formula & space group & case & theory & remark & formation energy [eV] \\
\hline
CoNi3Si8 & Pm-3m & neutral Co-on-Ni antisite, 24-atom cell, from the pure elements & DFT (PBE) & - & -0.6 \\
monoclinic Pt$_3$PdGeSi$_3$ & Pm & neutral Va$_{\mathrm{Ge}}$, 32-atom supercell, elemental reference states & PET-OMAD-S (machine-learned potential) & - & 1.0 \\
C49 HfGe$_2$ & - & neutral Hf$_{\mathrm{i}}$, in the germanium-rich limit, using a cell of 30 atoms & optB88-vdW & doubtful: it includes the strain energy of another functional's geometry & 6.1 \\
trigonal GaBNSb & P3m1 & neutral N$_{\mathrm{i}}$, 36-atom supercell, elemental reference states & DFT (PBEsol) & - & 0.3 \\
trigonal In$_3$GaTe$_2$Se$_2$ & P3m1 & neutral Va$_{\mathrm{Te}}$ (site 1 of 2), 32-atom supercell, elemental reference states & MACE-MPA-0+D3(BJ) (machine-learned potential) & - & 1.6 \\
6R-TaS$_2$ & - & neutral B$_{\mathrm{i}}$, in the sulfur-rich limit, using a cell of 24 atoms & r2SCAN meta-GGA & doubtful: it includes the strain energy of another functional's geometry & 1.0 \\
CsRbPdCl6 & F-43m & neutral Cu interstitial, 36-atom cell, from the pure elements & DFT-LDA & doubtful: it includes the strain energy of another functional's geometry & -0.2 \\
trigonal Ga$_3$PAsSb & P3m1 & neutral Cu$_{\mathrm{i}}$, 24-atom supercell, elemental reference states & PBE+D3 & doubtful: it includes the strain energy of another functional's geometry & 1.8 \\